DFT results

formula & symmetry & system & theory & remark & ionization potential [eV] \\
\hline
O3-NaFeO$_{2}$(10-14) & - & top layer O, then NaFe, from the bulk band edges & HSE06 & - & 5.51 \\
andalusite (Al$_{2}$SiO$_{5}$) & - & (110) surface plane, top layer 2 O, then half a layer of Al$_{2}$Si$_{2}$O$_{2}$ and O, from the bulk band edges & HSE06 & - & 10.44 \\
orthorhombic AgAsS(010) & Pnma & top layer AgAsS, then AgAsS, from the bulk band edges & r2SCAN & - & 5.01 \\
triclinic C$_{12}$H$_{12}$BIN$_{8}$Pb(011) & P-1 & top layer I (out of CNH$_{3}$I), then H, Pb, C (out of C$_{2}$H), N, half a layer of H, CH (out of C$_{2}$H), NH, C, C$_{2}$N, CNH$_{3}$ (out of CNH$_{3}$I) and CH, from the bulk band edges & r2SCAN+rVV10 & - & 5.39 \\
rhombohedral Ba$_{3}$Ho$_{4}$O$_{9}$(10-11) & R32 & top layer O, then O and Ba, from the bulk band edges & HSE06 & 4f levels left out & 5.45 \\
triclinic CaH$_{4}$As$_{2}$O$_{8}$(01-1) & P-1 & top layer H (out of HO), then O (out of HO), O, half a layer of H, As, H (out of HO), O, O (out of HO) and O, from the bulk band edges & HSE06 & - & 8.38 \\
orthorhombic Ca$_{2}$HfS$_{4}$(010) & Cmmm & top layer S, then 2 Ca, from the bulk band edges & r2SCAN & - & 5.40 \\
rhombohedral ordered In$_{1.5}$Al$_{0.5}$O$_{3}$(10-11) & R-3 & top layer half a layer of In, then O and InO$_{2}$, from the bulk band edges & HSE06 & - & 7.46 \\
CuInTeS & I212121 & (001) surface, ending in half a plane of Te over In, from the bulk band edges & r2SCAN+rVV10 & - & 4.41 \\
trigonal Sr$_{3}$Ga$_{3}$Ge$_{2}$NbO$_{14}$(10-10) & P321 & top layer O, then Sr, from the bulk band edges & HSE06 & - & 8.13 \\
monoclinic Cu$_{2}$CdSiTe$_{2}$S$_{2}$(110) & C2 & top layer half a layer of Cd, then S, from the bulk band edges & r2SCAN & - & 5.10 \\
orthorhombic Ti$_{3}$SnO$_{8}$(010) & Immm & top layer 2 O, then Ti$_{3}$SnO$_{4}$, from the bulk band edges & HSE06 & - & 8.59 \\
orthorhombic LiSrSb(101) & Pnma & top layer Li, then Sb, from the bulk band edges & r2SCAN+rVV10 & - & 3.75 \\
monoclinic Ca$_{3}$Al$_{2}$As$_{4}$(001) & C2/c & top layer half a layer of Ca, then Al, from the bulk band edges & HSE06 & - & 3.96 \\
α-Hf$_{2}$O(PO$_{4}$)$_{2}$(10-1) & - & top layer HfO$_{3}$, then O, from the bulk band edges & r2SCAN & - & 7.47 \\
monoclinic SrCo$_{3}$(P$_{2}$O$_{7}$)$_{2}$(100) & P2$_{1}$/c & top layer O (out of PO), then half a layer of Sr, P (out of PO) and O, from the bulk band edges & r2SCAN+U & - & 6.85 \\